At the r²SCAN ΔSCF on r²SCAN+rVV10 geometries level, a C atom (in C3H9OSi; bonded to 3 H and Si; one of 2 alike) of the adsorbed product of the step O-H* + SiMe3(OMe) → O-SiMe2(OMe)* + CH4 on amorphous SiO2 with 4.1 OH per nm² (coverage 0.69 per nm²) (remark: its lab check passed, but had no case like this; one small patch, and a learned potential made the glass; the surface is metastable, as it has a lower form; the product may have lower forms) shows a core-level C 1s binding energy (from the vacuum level of the adsorbate-free surface, calibrated to one measured line) of 289.89 eV.
According to PBE0-D3(BJ)//ωB97X-D3(BJ), the gas-phase dissociation SiMe2 → SiMe + CH3 (remark: not checked against measurements) has a bond dissociation energy at 0 K of 3.06 eV.
At the r²SCAN+rVV10 on rescaled rev-vdW-DF2 geometries level, a single nickel atom substituted into the copper lattice 2.5 Å beneath the (110) face (remark: the same calculation in rev-vdW-DF2 missed its lab check on pure metals) shows a substitution energy (Ni taken from ferromagnetic solid Ni, Cu returned to solid Cu) of 0.09 eV and a segregation energy (from the like site 3.7 Å deep, negative if this site is favored) of 0.08 eV.
According to binary-encounter-Bethe (BEB) theory on Hartree-Fock orbitals with an ωB97M-V threshold, gaseous InMe2(OCH2CF3) (name: dimethyl(2,2,2-trifluoroethoxo)indium) (remark: not checked against measurements) has a total electron-impact ionization cross section at 10 eV of 0.0638 Å², a total electron-impact ionization cross section at 12 eV of 0.421 Å², a total electron-impact ionization cross section at 15 eV of 1.35 Å², a total electron-impact ionization cross section at 20 eV of 4.24 Å², a total electron-impact ionization cross section at 30 eV of 9.44 Å² and a total electron-impact ionization cross section at 50 eV of 14.9 Å².
At the r2SCAN meta-GGA level, a freestanding 0.72-nm-thick (110)-oriented thin film of Al3Sc in Pm-3m (5 atomic layers thick, Al-terminated top and bottom, top side covered with 4.2 ordered H adatoms per nm², current in the [001] direction at 300 K, site-projected within atomic spheres) shows a share of the ballistic conductance (on the adsorbed H) of 0.4 %, a share of the ballistic conductance (layer 1 from the top, Al) of 8.8 %, a share of the ballistic conductance (layer 2 from the top, Al/Sc) of 36.6 %, a share of the ballistic conductance (layer 3 from the top, Al) of 7.8 %, a share of the ballistic conductance (layer 4 from the top, Al/Sc) of 33.4 % and a share of the ballistic conductance (layer 5 from the top, Al) of 13.0 %.
At the r²SCAN+rVV10 level, a substrate-free ZrO2 film with a thickness of 6 cation layers, cut parallel to the (111) plane of the polar Pca21 crystal (polar axis along c, 1×2 cell, OH⁻ added to the positive face and H⁺ to the negative face, 2 of each per 92 Å² cell) (remark: not checked against measurements) shows a surface stress along the cell's 7.17 Å edge (positive if tensile) of 4.54 N/m, a surface stress perpendicular to the cell's 7.17 Å edge (positive if tensile) of 3.16 N/m and a magnitude of the shear surface stress along the cell's 7.17 Å edge of 0.35 N/m.
According to harmonic transition-state theory on RPBE//rev-vdW-DF2, C2H4* → CH2CH* + H* on the Al-terminated θ-CuAl2(001) surface has a log10 of the forward rate constant in s⁻¹ (200 °C) of -1.5, a log10 of the forward rate constant in s⁻¹ (300 °C) of 1.0, a log10 of the forward rate constant in s⁻¹ (400 °C) of 2.8, a log10 of the backward rate constant in s⁻¹ (300 °C, per site at unit coverages) of 1.4 and a log10 of the reaction probability per collision from the gas (300 °C) of -10.0.
According to harmonic transition-state theory on RPBE//rev-vdW-DF2, splitting of CH2OH* into co-products CH2* and OH* on the (111) face of molybdenum has a log10 of the forward rate constant in s⁻¹ (200 °C) of 10.2, a log10 of the forward rate constant in s⁻¹ (300 °C) of 10.8, a log10 of the forward rate constant in s⁻¹ (400 °C) of 11.2 and a log10 of the backward rate constant in s⁻¹ (300 °C, per site at unit coverages) of -1.7.
According to r2SCAN meta-GGA, an O vacancy near the interface of HfO2/SiO2 on Si0.5Ge0.5(001) strained to Si (0.1 Å into the amorphous SiO2 from interface 1, the upper (001) face of Si0.5Ge0.5 against SiO2, at a site bonded to 2 Si, Fermi level at the VBM of Si0.5Ge0.5, against O2 molecules) (remark: one site in one model; not checked against measurements) has a formation energy (charge 0) of 4.65 eV and a formation energy (charge -1) of 7.07 eV.
At the harmonic transition-state theory on optB88-vdW//rev-vdW-DF2 level, the surface reaction NH3* + F* ⟶ NH2* + HF* on the Al/Co-terminated CoAl(110) slab (remark: the same calculation in rev-vdW-DF2 missed its lab check on barriers) shows a log10 of the backward rate constant in s⁻¹ (300 °C, per site at unit coverages) of 10.2.
According to rev-vdW-DF2, the Si-terminated NiSi2(111) surface with one Si atom at 4.6 Å depth replaced by S (remark: this method missed its lab check on pure metals) has a substitution energy (S taken from gaseous H2S minus H2, Si returned to solid Si) of 1.05 eV.
At the B2GP-PLYP-D3(BJ)//ωB97X-D3(BJ) level, the O-loss channel forming AsOI⁻ in DEA to gaseous AsO2I (remark: not checked against measurements) shows a thermochemical threshold energy at 0 K of 1.05 eV.
According to ωB97M(2)//PBE0-D3(BJ), the gas-phase reaction Zr(NEt2)(OMe)3 → ZrH(OMe)3 + EtN=CHMe (remark: not checked against measurements) has a reaction enthalpy at 298 K of 169.7 kJ/mol.
According to r2SCAN meta-GGA, an O atom (bonded to 1 Ga and 2 Zn; 3.12 Å from the defect) at an O vacancy (charge +2; the missing O was bonded to 1 Ga and 2 Zn; nearest metals Zn at 2.6 Å, Zn at 2.8 Å, Zn at 2.9 Å, Ga at 2.9 Å and Ga at 3.5 Å) in am-InGaZnO4 (remark: such values missed their lab check; a learned potential made the glass) has a quadrupole coupling C_Q of ¹⁷O of 5.96 MHz and a field-gradient asymmetry η of 0.38.
At the B2GP-PLYP-D3(BJ)//ωB97X-D3(BJ) level, the gas-phase ion-pair formation e⁻ + MoCp2Cl2 → MoCpCl2⁺ + Cp⁻ + e⁻ (remark: not checked against measurements) shows a thermochemical threshold energy at 0 K of 8.40 eV.
At the scalar-relativistic Hartree-Fock level, a neutral Na atom interacting with a neutral Cu atom in vacuum (lowest state found, E(AB) − E(A) − E(B)) (remark: not checked against measurements) shows an interaction energy (1.6 Å apart) of 4.246 eV, an interaction energy (1.8 Å apart) of 2.084 eV, an interaction energy (2 Å apart) of 0.967 eV and an interaction energy (2.2 Å apart) of 0.373 eV.
According to r²SCAN with semicore states, an O atom (bonded to 1 In, 1 Ga and 2 Zn at 1.83 to 2.34 Å) in In-Ga-Zn oxide (amorphous, 5:1:6 metal atomic ratio) (defect-free, melt-quenched sample 2) (remark: such values missed their lab check; a learned potential made the glass) has a quadrupole coupling C_Q of ¹⁷O of -1.86 MHz.
According to DD-r²SCAN, phosphorus at the gallium position in cubic GaAs (total spin moment of 0 μB in the +2 charge state and 1 μB in the +1 charge state) (remark: such values missed their lab check) has a relaxation energy (charge +2, from the geometry of charge +1) of 0.20 eV, a Huang Rhys factor (charge +2, from the geometry of charge +1) of 10, an effective phonon energy (charge +2, along the +2/+1 configuration coordinate) of 19 meV, a relaxation energy (charge +1, from the geometry of charge +2) of 0.19 eV, a Huang Rhys factor (charge +1, from the geometry of charge +2) of 10 and an effective phonon energy (charge +1, along the +2/+1 configuration coordinate) of 18 meV.
According to r2SCAN meta-GGA, aluminum at the yttrium position in cubic Y2O3 (charge state 0, at the Y site coordinated by 6 O at 2.25–2.33 Å) has a Bader charge of Y (mean over 3 atoms 3.8 Å from the defect's centre) of 2.21 e and a Bader charge of Y (mean over 2 atoms 3.9 Å from the defect's centre) of 2.20 e.
At the r²SCAN molecular dynamics level, one impact of a neutral 30 eV Ar atom on graphite (0001) (incident along the normal, aimed at a point 0.1 Å from the highest C atom, on a line that passes 0.10 Å from C at the top and 1.36 Å from C at the top, slab at 0 K) (remark: not checked against measurements; one trajectory, not a mean) shows a kinetic energy of the reflected Ar of 5.76 eV, a share of its energy that the reflected Ar keeps of 19.2 %, an exit angle of the reflected Ar (from the normal) of 2 degrees and a scattering angle of the reflected Ar (from its incident direction) of 178 degrees.
At the harmonic transition-state theory on r²SCAN+rVV10//rev-vdW-DF2 level, the dissociation of adsorbed Hf(NH)Cl4 into adsorbed Hf(NH)Cl3 and Cl on the Hf/N-terminated HfN(100) surface (remark: the same calculation in rev-vdW-DF2 missed its lab check on barriers; the program warned about an electronic state; the barrier may be too low, as DFT didn't follow the whole path) shows a log10 of the forward rate constant in s⁻¹ (200 °C) of 6.4, a log10 of the forward rate constant in s⁻¹ (300 °C) of 7.5, a log10 of the forward rate constant in s⁻¹ (400 °C) of 8.3 and a log10 of the backward rate constant in s⁻¹ (300 °C, per site at unit coverages) of 2.8.
According to LDA on PBEsol geometries, Si randomly substituted for Ti in Ti in P63/mmc (concentration of 3.1 per 100 host sites) has a density of states at the Fermi level of 1.0 states/(eV atom).
At the r²SCAN on HSE06 geometries level, a pair made of an oxygen monovacancy and aluminum at the hafnium position in ordered Hf0.5Zr0.5O2 in Pc (polar orthorhombic phase, Hf and Zr in alternate (001) planes, charge +2, spin 1/2, on the O site with 2 Hf and 2 Zr at a mean 2.19 Å, about C1 symmetry, nucleus: Hf with 7 O at 2.05 to 2.29 Å, 3.75 Å from the atom with the most spin) shows a net spin on the atom (in its Voronoi cell) of -0.001 electrons.
According to r²SCAN + transition-state theory with a kT/h prefactor, an O vacancy near the interface of orthorhombic Hf0.5Zr0.5O2(100) on amorphous Al2O3 (0.0 Å into the amorphous Al2O3 from interface 1, total charge 0, reaction: among the atoms of the O vacancy + H2, a step that breaks Al-H and Al-H and forms Zr-H and Hf-H) (remark: one path at one site in one model; a more direct path may be much lower; a higher saddle may be missing; more than one step, with one saddle converged; the products have a lower arrangement; not checked against measurements) has a log10 of the zero-point-corrected reverse rate per second (at 125 °C) of 1.5 and a log10 of the zero-point-corrected reverse rate per second (at 400 °C) of 6.4.
According to LAK on r²SCAN geometries, an O atom (bonded to 2 Ga and 1 Zn; 2.76 Å from the defect) at interstitial H (charge +1; as a hydroxyl; nearest metals Ga at 2.4 Å, Zn at 2.7 Å, In at 2.7 Å, Ga at 2.8 Å and In at 3.0 Å) in In-Ga-Zn oxide (amorphous, 1:2:1 metal atomic ratio) (remark: such values missed their lab check; a learned potential made the glass) has a quadrupole coupling C_Q of ¹⁷O of 5.54 MHz.
According to rev-vdW-DF2, the reaction (MeCp)* → cyclo[C(CH2)CHCHCHCH]* + H* on Ru(0001) has a C-H distance in the transition state (breaking bond) of 1.46 Å, a magnitude of the transition state's imaginary frequency (rigid slab) of 870 cm-1, a net Bader charge on the adsorbate in the transition state of -0.39 e and a zero-point correction to the forward barrier of -0.13 eV.
At the PBEsol on r²SCAN geometries level, Li interstitial at the (111) coherent twin boundary in GaSb in F-43m (rotational twin, charge state +1) (remark: not checked against measurements) shows a segregation energy (on the lowest site in the fault, negative if bound, from the side of the polar fault on which the guest's energy is lower) of -0.012 eV.
At the DFT-LDA level, wurtzite-type GaN with scandium substituted on 45.8% of the cation sites (0 GPa, Ga26Sc22N48 quasirandom supercell, single configuration) (remark: not checked against measurements) shows a longitudinal sound speed along c at open circuit of 6.64 km/s.
According to ωB97M-V//ωB97X-D3(BJ), the gas-phase dissociation Hf(NEtMe)4⁻ → Hf(NEtMe)3⁻ + NEtMe (remark: not checked against measurements; more diffuse functions might bind the anion more; the ion is at best metastable) has a dissociation energy at 0 K of 3.37 eV.
According to transition-state theory on rev-vdW-DF2//r²SCAN+rVV10, the reaction [C2H5S]* + HfCl4 → Cl* + [C2H5S]HfCl3 at a full inhibitor layer of diethyl disulfide (bound by Et2S2 → 2 C2H5S*; 2.7 per nm²) on bare W(110) slab (1.48 nm² surface unit cell, gas-phase pressure of 10 Pa) (remark: not checked against measurements; from a constrained structure, not a true saddle; with estimated vibrations) has a Arrhenius activation energy of the reaction from the adsorbed state (250 °C) of 0.68 eV, a log10 of the rate constant of the reaction from the adsorbed state in s⁻¹ (250 °C) of 5.3, a log10 of the reverse rate constant in s⁻¹ (250 °C) of 8.0 and a log10 of the reaction probability per collision (250 °C) of -8.2.
At the r²SCAN+rVV10 level, the reaction Si-N + H2 → Si-H + H-N of one molecule with one Si-N bond in amorphous Si3N4 (at one 1.74 Å bond picked as typical, with the attacked Si bonded to 4 N, and the leaving N to 3 Si at angles of 93° and 145° to the bond, with the molecule beside it, before it reacts) (remark: a learned potential made the glass) shows a distance from the attacked Si to the leaving N of 1.75 Å, a distance from the attacked Si to the molecule's attacking H of 2.49 Å, a distance from the molecule's attacking H to the transferred H of 0.75 Å and a distance from the leaving N to the transferred H of 2.74 Å.
At the HSE06 on r²SCAN geometries level, a Zn atom (bonded to 4 O at 1.93 to 2.08 Å) in amorphous InZnO_x (In/Zn = 1/3) (defect-free, melt-quenched sample 1) (remark: such values missed their lab check; a learned potential made the glass) shows a quadrupole coupling C_Q of ⁶⁷Zn of -21.1 MHz.